Computed values

Formula, Space group, Functional, Result
tetragonal Ba2ZrS4, "I4/mmm, #139", DFT (r2SCAN), calculated band gap 0.9 eV
Li2AgFeCl6, R-3, r2SCAN+U, heat of formation -1.4 eV/atom
tetragonal Mn6RhGa, "P4/mmm, #123", DFT (r2SCAN), heat of formation -0.2 eV/atom
tetragonal Ba2ThS6, "I41/amd, #141", r2SCAN+rVV10, density 4.91 g/cm3; E_hull (compound itself excluded from the hull) 19 meV per atom; cohesive energy 5.19 eV/atom